* underdense amorphous InGaZnO4 of density 4.75 g/cm³, In atom (bonded to 5 O; 3.92 Å from the defect) at an O vacancy (charge 0; the missing O was bonded to 2 In, 1 Ga and 1 Zn; nearest metals Zn at 1.8 Å, Ga at 1.9 Å, In at 2.6 Å, In at 2.6 Å and Ga at 3.3 Å): r2SCAN meta-GGA (remark: such values missed their lab check, which had only other elements; a learned potential made the glass; the sign means little, as η is near 1) ¹¹⁵In quadrupolar coupling constant C_Q -233 MHz, quadrupolar asymmetry parameter ηQ 0.98
* amorphous In-Ga-Zn-O (In:Ga:Zn = 2:1:1), In atom (bonded to 6 O; to 5 O without the defect; 2.56 Å from the defect) at an O vacancy holding two H (charge +2; as one H on metal and a hydroxyl; the missing O was bonded to 1 In, 1 Ga and 1 Zn; nearest metals Ga at 1.8 Å, Zn at 2.1 Å, In at 2.1 Å, Ga at 3.0 Å and Zn at 3.6 Å): r2SCAN meta-GGA (remark: such values missed their lab check, which had only other elements; a learned potential made the glass; includes a lasting rearrangement of the glass) ¹¹⁵In quadrupolar coupling constant C_Q 168 MHz, quadrupolar asymmetry parameter ηQ 0.84
* amorphous In-Ga-Zn-O (In:Ga:Zn = 10:1:1), In atom (bonded to 5 O; 3.81 Å from the defect) at an O vacancy holding one H (charge +1; as H on metal; the missing O was bonded to 3 In; nearest metals In at 2.1 Å, In at 2.2 Å, In at 2.3 Å, In at 3.5 Å and In at 3.8 Å): LAK on r2SCAN geometries (remark: such values missed their lab check, which had only other elements; a learned potential made the glass) ¹¹⁵In quadrupolar coupling constant C_Q 207 MHz
* amorphous In-Ga-Zn-O (In:Ga:Zn = 4:2:3), In atom (bonded to 6 O; 3.92 Å from the defect) at interstitial H (charge +1; as a hydroxyl; nearest metals In at 2.6 Å, In at 2.7 Å, Zn at 2.9 Å, In at 3.2 Å and In at 3.3 Å): r2SCAN meta-GGA (remark: such values missed their lab check, which had only other elements; a learned potential made the glass) ¹¹⁵In quadrupolar coupling constant C_Q -163 MHz, quadrupolar asymmetry parameter ηQ 0.12